Calculated properties

La$_{4}$Co$_{3}$RuO$_{12}$ [#2] was studied in HSE06 hybrid DFT, where its sizes of the largest moments within atomic spheres (Co) equals 2.63 μB, its sizes of the largest moments within atomic spheres (Ru) equals 1.67 μB and its sizes of the largest moments within atomic spheres (O) equals 0.15 μB.

Within r2SCAN meta-GGA, Ca$_{2}$InSi$_{2}$ [#65] is found to have an elastic constant (C44) of 32.7 GPa, an elastic constant (C55) of 48.9 GPa and an elastic constant (C66) of 29.8 GPa.

Within r²SCAN+rVV10, C$_{8}$H$_{16}$CuIN$_{2}$ [#20] is found to have a nearest neighbours (N–H) of 1.02 Å, a nearest neighbours (H–C) of 1.09 Å, a nearest neighbours (N–Cu) of 2.07 Å and a nearest neighbours (Cu–I) of 2.41 Å.

Within r2SCAN meta-GGA, TaNi2B2 [I4/mmm] is found to have a net magnetic moment of 0.00 μB/atom.

C$_{15}$H$_{14}$BrN [#9] was studied in r²SCAN+rVV10 shifted to the HSE06 gap, where its refractive index at 589 nm (at 4° from a) equals 1.61, its refractive index at 589 nm (nearly perpendicular to the ab plane) equals 1.91 and its refractive index at 589 nm (along b) equals 2.26.

Within r2SCAN meta-GGA, Ca$_{2}$La$_{2}$Pd$_{3}$ [#166] is found to have an absorption of a small sphere in water (400 to 700 nm) of 28 μm²/μm³ and an absorption of a small sphere in water (700 to 1350 nm) of 7.4 μm²/μm³.

Within r²SCAN shifted to the HSE06 gap, Cs$_{3}$K$_{2}$PuF$_{9}$ [#164] is found to have a refractive index at long wavelengths of 1.45, an electronic permittivity of 2.09, a refractive index at 589 nm of 1.45, a birefringence at long wavelengths of 0.019, a birefringence at 589 nm of 0.021 and a Abbe number of 84.

Within r²SCAN+U, Li$_{3}$Mn$_{3}$TiO$_{8}$ [#2] is found to have a formation energy of -2.34 eV/atom.